Calculated properties

Crystal	Symmetry	Case	Functional	Result
NbVO5	Cm, #8	(010)-oriented surface, film 3.7 angstroms in thickness	GGA-PBE	ionization potential 6.86 eV
Fe6CoPtPd2Ni2	Cm, #8	-	GGA-PBEsol	average volume per atom 12.1 Å3/atom
WMoIn2As2	C2/m, #12	-	GGA-PBEsol	average volume per atom 17.6 Å3/atom
HfZr2TiO8	I-4, #82	Sb(Ti), sublattice concentration 1/4	GGA-PBEsol	a-axis lattice constant 5.033 Å; c lattice constant 10.38 Å; doped-site bond distance d_avg, averaged over the 4 nearest neighbours 2.026 Å; relative change in mean atomic volume 1.072 %